{"formula": "Ca2RhPdZn", "sg": "Cm", "xc": "AM05", "calculated VBM–CBM gap [eV]": 0.0}
{"formula": "SrCo2O3", "sg": "Cmmm", "xc": "HSE", "remark": "doubtful: the cell isn't fully relaxed", "calculated VBM–CBM gap [eV]": 0.5}
{"formula": "Al3NPAs", "sg": "Imm2", "case": "+1% uniaxial strain along [010], other dimensions held", "xc": "vdW-DF-C09", "calculated VBM–CBM gap [eV]": 0.4}
{"formula": "W3TiC4", "sg": "Pmm2", "xc": "BEEF-vdW", "calculated VBM–CBM gap [eV]": 0.0}
{"formula": "MoW3S3Se5", "sg": "P3m1", "case": "pressurized to 4.5 GPa", "xc": "LDA", "calculated VBM–CBM gap [eV]": 0.2}
{"formula": "LaPt3Cu2", "sg": "P6/mmm", "xc": "r²SCAN", "calculated VBM–CBM gap [eV]": 0.0}
{"formula": "1T-ZrTe2", "sg": "P-3m1", "case": "+3% uniaxial strain along [11-20], other dimensions held", "xc": "HSE06+D3(BJ)", "calculated VBM–CBM gap [eV]": 0.0}
{"formula": "PdSiTe", "sg": "F-43m", "case": "at the lattice parameters of PdGeTe", "xc": "HSE", "calculated VBM–CBM gap [eV]": 0.0}
{"formula": "AlGa3AsSb2P", "sg": "Pm", "xc": "HISS+SOC", "calculated VBM–CBM gap [eV]": 1.2}
{"formula": "Sn2LaLiO6", "sg": "R3", "xc": "HSE", "calculated VBM–CBM gap [eV]": 4.1}
{"formula": "NaCsPH", "sg": "P3m1", "case": "pressurized to 1 GPa", "xc": "GW (G0W0@HSE06)", "calculated VBM–CBM gap [eV]": 2.9}
{"formula": "Zn2Sc3Sr", "sg": "P4/mmm", "xc": "r²SCAN", "calculated VBM–CBM gap [eV]": 0.0}